{"compound": "H6Cu3ZnO6Cl2", "space_group": "P-3m1", "system": "Fe substituting for Cu, 1 in 6", "method": "HISS", "theoretical energy separation between the highest filled and lowest empty states [eV]": 2.879, "net spin magnetic moment per cell [μ_B]": 9, "highest spin moment of any atom [μ_B]": 3.567}
{"compound": "In2Ga5Sb7", "space_group": "No. 1", "system": "Si substituting for In (Si_In), 1 of 4 replaced", "method": "r2SCAN", "theoretical energy separation between the highest filled and lowest empty states [eV]": 0.000}
{"compound": "Mg3WO6", "space_group": "No. 14", "system": "Ta substituting for W (Ta_W), 1 of 4 replaced", "method": "DSH", "remark": "doubtful: the k-mesh, or the interpolation on it, may be too coarse", "theoretical energy separation between the highest filled and lowest empty states [eV]": 0.574}
{"compound": "CdIn4As4Se", "space_group": "No. 160", "system": "Ge substituting for As (Ge_As) (site 1 of 4), 1 of 16 replaced", "method": "HSEsol", "theoretical energy separation between the highest filled and lowest empty states [eV]": 0.000}
{"compound": "Na2MgH4Se2O10", "space_group": "No. 2", "system": "Pb substituting for Na (Pb_Na), 1 of 4 replaced", "method": "SCAN+rVV10", "theoretical energy separation between the highest filled and lowest empty states [eV]": 1.234}
{"compound": "w-aluminum nitride", "system": "Ni substituting for Al (Ni_Al), 1 of 36 replaced", "method": "LDA", "theoretical energy separation between the highest filled and lowest empty states [eV]": 0.834}
{"compound": "Mg3BN3", "space_group": "P63/mmc", "system": "Se substituting for B, 25% Se", "method": "B3LYP", "theoretical energy separation between the highest filled and lowest empty states [eV]": 0.000}
{"compound": "AgCuZnSnTe4", "space_group": "No. 82", "system": "Ti substituting for Sn (Ti_Sn), 1 of 4 replaced", "method": "PBEsol", "theoretical energy separation between the highest filled and lowest empty states [eV]": 0.000}
{"compound": "Sc7CoBr12", "space_group": "No. 148", "system": "Hf substituting for Sc (Hf_Sc) (next to 5 Br and 1 Co), 7.14% Hf doping", "method": "HSE06", "theoretical energy separation between the highest filled and lowest empty states [eV]": 0.747, "net spin magnetic moment per cell [μ_B]": 1, "highest spin moment of any atom [μ_B]": 0.654}
{"compound": "YCd2BiO6", "space_group": "R3", "method": "HSE06", "theoretical energy separation between the highest filled and lowest empty states [eV]": 2.581}
{"compound": "In8P2SnAs5", "space_group": "No. 3", "system": "middle dopant pair", "method": "PBEsol", "theoretical energy separation between the highest filled and lowest empty states [eV]": 0.000}
{"compound": "silver thioarsenate", "space_group": "No. 31", "system": "Re substituting for As (Re_As), 1 of 4 replaced", "method": "r2SCAN", "theoretical energy separation between the highest filled and lowest empty states [eV]": 0.256}
{"compound": "GeAl2O4", "space_group": "No. 40", "system": "neutral Al antisite on the Ge site (Al_Ge), calculated in a cell of 42 atoms", "method": "PBEsol", "theoretical energy separation between the highest filled and lowest empty states [eV]": 1.413}
{"compound": "Ba2GeO2Te2", "space_group": "No. 11", "system": "neutral native Ge interstitial (Ge_i), calculated in a cell of 28 atoms", "method": "DD-RSH-CAM", "theoretical energy separation between the highest filled and lowest empty states [eV]": 0.729}
{"compound": "HfTi2Zn3", "space_group": "No. 123", "system": "neutral Hf antisite on the Ti site (Hf_Ti), calculated in a cell of 24 atoms", "method": "HSE06", "theoretical energy separation between the highest filled and lowest empty states [eV]": 0.000}
{"compound": "Sn4Ge3Si3", "space_group": "No. 8", "system": "neutral Sn vacancy (V_Sn) (next to 4 Ge), calculated in a cell of 30 atoms", "method": "rSCAN", "theoretical energy separation between the highest filled and lowest empty states [eV]": 0.000}
{"compound": "Ca2VMnO7", "space_group": "No. 8", "system": "neutral native Ca interstitial (Ca_i), calculated in a cell of 33 atoms", "method": "optB88-vdW", "theoretical energy separation between the highest filled and lowest empty states [eV]": 0.471}
{"compound": "In6GaP6Sb", "space_group": "Cm", "method": "PBEsol", "remark": "doubtful: it relaxed to a cell whose proportions differ from the given one's by over 8%", "theoretical energy separation between the highest filled and lowest empty states [eV]": 0.000}
{"compound": "HgAsP", "space_group": "No. 156", "system": "Bi substituting for P (Bi_P), 1 of 9 replaced", "method": "HSE06+D3(BJ)", "theoretical energy separation between the highest filled and lowest empty states [eV]": 0.162}
{"compound": "VPO4F", "space_group": "No. 2", "method": "HSE06", "theoretical energy separation between the highest filled and lowest empty states [eV]": 2.824, "highest spin moment of any atom [μ_B]": 0.869}
{"compound": "Sb4Te3", "space_group": "No. 166", "system": "S substituting for Te (S_Te) (3-fold site), 1 of 12 replaced", "method": "rSCAN", "theoretical energy separation between the highest filled and lowest empty states [eV]": 0.000}
{"compound": "rutile stannic oxide", "system": "Au substituting for Sn (Au_Sn), 25% Au doping", "method": "HSE06", "theoretical energy separation between the highest filled and lowest empty states [eV]": 0.000}
{"compound": "LiVPO5", "space_group": "No. 62", "method": "HSE03", "theoretical energy separation between the highest filled and lowest empty states [eV]": 2.594, "highest spin moment of any atom [μ_B]": 1.012}
{"compound": "potassium tetrafluoroargentate(III)", "space_group": "No. 140", "system": "O substituting for F (O_F), 3.12% O doping", "method": "LDA", "theoretical energy separation between the highest filled and lowest empty states [eV]": 0.075}